Calculated properties

La5Ag2In (space group I4/mcm), neutral In vacancy (VIn), 32-site supercell by LDA → N(E) within ~0.4 eV of E_F 1.322 states/eV per atom
K4ThO4(010) slab (space group C2/m), 3.7 Å slab by r²SCAN+D3(BJ) → theoretical direct gap E_g,dir 1.519 eV
Cd2HgZn3Te6 (space group P31m) by WC → hole effective mass (harmonic mean over directions) 0.139 mₑ
CaNi2Ga2 (space group P4/nmm) by r2SCAN → a-axis lattice constant 4.148 Å, unit-cell parameter c 9.540 Å, theoretical density 6.006 g cm⁻³, mean nearest-neighbor separation 2.532 Å, shortest interatomic distance 2.376 Å
ordered HgSe0.2Te0.8 (space group I-4) by PET-OMat-S+D3(BJ) (machine-learned potential) → bulk modulus K 40 GPa
aluminum nitride (AlN) (space group Fm-3m), substitutional Pd on the Al site (PdAl), site fraction 1/27 by AK13 → total spin moment m_s of the cell 0.996 μ_B, maximum local spin moment 0.529 μ_B
CsYSnCl6(11-20) slab (space group P312), 7.2 Å slab by LDA (remark: doubtful: it includes the strain energy of another functional's geometry) → surface energy σ 0.19 J m⁻²
HfTiN2 (space group P-3m1), (10-10) surface, 6.2 Å film by PBEsol → surface energy σ 2.92 J m⁻²